First-principles data

Compound	System	Method	Remark	Result
amorphous SiO2 surface with an OH density of 4.1 nm⁻²	MoO2Cl2 adsorbed on a full inhibitor layer of trimethoxy(propyl)silane (bound by Si(nPr)(OMe)3 + H* → SiC5H13O2* + CH4O; 2.8 per nm²), 1.45 nm² cell, gas at 10 Pa	transition-state theory on r2SCAN+rVV10	not checked against measurements; one patch of a glass that a learned potential made; the slab has a lower form; with estimated vibrations	log₁₀ of the equilibrium fractional surface coverage of the undissociated molecule at 400 °C, reactions excluded -10.1
a-InGaZnO4	Ga atom (bonded to 4 O; 3.05 Å from the defect) at an O vacancy holding one H (charge -1; as H on metal; the missing O was bonded to 3 In and 1 Ga; nearest metals Ga at 2.0 Å, Ga at 2.2 Å, In at 2.3 Å, In at 2.3 Å and In at 2.9 Å)	DFT-r2SCAN	not checked against measurements; a learned potential made the glass; metals trap two of the electrons, and in HSE06 such forms are almost never as stable as charge +1; includes a lasting rearrangement of the glass; without the cell's charged background, about 0.2 eV higher per unit of positive charge; with the core hole its sign may differ	Ga 1s XPS binding energy shift (initial-state approximation) referenced to the mean of all Ga sites in the defect-free film -0.17 eV; initial-state Ga 1s core-level shift (CLS) from the same atom's binding energy in the pristine structure -0.25 eV